Al2BN3 in Cmc2_1; DFT-r2SCAN (remark: doubtful: it includes the strain energy of another functional's geometry); mixing enthalpy with respect to P63mc AlN and P63mc BN: 170.5 meV atom⁻¹